Calculated properties

rock-salt HfN [Fm-3m], (001) surface, 13.6 Å film; PBE; mean nearest-neighbour distance: 2.218 Å; geometric slab thickness excluding atomic radii: 11.52 Å; shortest interatomic distance: 2.121 Å
Al5PAs4 [Imm2], (100) surface, 8.0 Å film; PBEsol; mean nearest-neighbour distance: 2.403 Å; geometric slab thickness excluding atomic radii: 6.531 Å; shortest interatomic distance: 2.332 Å
NiCo₂Si₆(100) surface [I4/mmm], 5.7 Å thick film; PBE; mean nearest-neighbour distance: 2.304 Å; geometric slab thickness excluding atomic radii: 3.806 Å; shortest interatomic distance: 2.283 Å
PbCuLi(11-20) surface [P6₃/mmc], 4.7 Å thick film; PBE; mean nearest-neighbour distance: 2.707 Å; geometric slab thickness excluding atomic radii: 2.725 Å; shortest interatomic distance: 2.657 Å